{"formula": "CrMnB", "sg": "Fddd", "xc": "r²SCAN", "avg. Bader charge (Cr) [e]": 0.57, "avg. Bader charge (Mn) [e]": 0.41, "avg. Bader charge (B) [e]": -0.98}
{"formula": "La6Bi2TeSe3", "sg": "C2/m", "xc": "HSE", "calculated band gap Eg [eV]": 0.0}